We ran LAK on chromium disulfide (R3m) and found that its electron effective mass is 1.30 m0.
We ran DFT-LDA on PbRuO3 (P2_1/m) (remark: doubtful) and found that its mh* (harmonic average over directions) is 1.720 m0.
We ran DFT (PBEsol) on Co2Cu3AgAl4 (Amm2) and found that its formation energy is 0.11 eV per atom.
We ran r2SCAN meta-GGA on La2NiAu2 (C2/m) and found that its formation energy is -0.72 eV per atom.
When an In atom occupying a Sn lattice site (In_{Sn}) in TlHSnF6 (P1) (1/4 substitution) is calculated with HSEsol, the calculated widest gap in the density of states around EF is 3.162 eV, the calculated HOMO-LUMO gap is 1.449 eV, the net μ_spin per cell is 1 μB and the largest local spin magnetic moment μ_spin is 0.299 μB.
When the (100) surface of Zn2SiF8 (C2/m) (8.7 Å film) is calculated with r2SCAN meta-GGA, the ionization energy is 8.80 eV.
When Y6AuSe5 (010) (C2/m) (6.1 Å slab) is calculated with SOGGA, the work function Φ is 2.96 eV.
When Nb5Mo (C2/m) is calculated with HSEsol, the calculated band gap is 0.00 eV.
We ran DFT-LDA on In3BiTe4 (100) (I4/mmm) (9.4 Å slab) and found that its calculated band gap is 0.00 eV.
We ran r2SCAN meta-GGA on the (11-20) surface of CdHgS2 (R3m) (4.1 Å film) and found that its conduction band minimum below the vacuum level is 4.03 eV.
We ran HSE06 hybrid DFT on a neutral N vacancy (V_{N}) in MgZr2N (R3m) (28-atom host supercell) and found that its N(E) within ~0.4 eV of EF is 0.461 states/eV per atom.
When KReCl5F (I4mm) is calculated with DFT (PBEsol), the N(E) within ~0.4 eV of EF is 0.504 states/eV per atom, the DOS spin polarization near EF is 94.63 % and the largest local spin magnetic moment μ_spin is 1.405 μB.
We ran TASK on a Zn atom occupying a Co lattice site (Zn_{Co}) in Sc3Co2Pd (P4/mmm) (1/8 substitution) and found that its N(E) within ~0.4 eV of EF is 0.401 states/eV per atom, its DOS spin polarization near EF is 20.94 % and its largest local spin magnetic moment μ_spin is 1.416 μB.
When TaNb5Cd4 (Cmmm) is calculated with r2SCAN meta-GGA, the formation energy is 0.10 eV per atom.
We ran PET-MAD-S 1.6 (machine-learned potential) on CdZn4S4Se (I-4m2) and found that its wavenumber of the lowest-lying optical phonon at the Brillouin zone centre (negative if imaginary) is 49.02 cm-1.
When Ta4Mo3Ir (Pmmm) is calculated with PET-OMAD-S (machine-learned potential), the formation energy is -0.32 eV per atom.